Computed values

compound	symmetry	functional	result
CaMnPH	P4/nmm	DFT (r2SCAN)	formation energy -0.91 eV atom⁻¹
Sn3O2(OH)2	P-421c	r2SCAN+rVV10	computed band gap 2.35 eV
PtCuSb	F-43m	anisotropic Eliashberg theory in r2SCAN	superconducting transition temperature from anisotropic Eliashberg theory with the r2SCAN functional 3.3 K
Li$_6$Mg$_3$N$_4$	P3m1, #156	DFT (r2SCAN)	D$_{calc}$ 2.12 g cm⁻³; energy relative to the most stable decomposition products 25 meV atom⁻¹; cohesive energy 3.25 eV atom⁻¹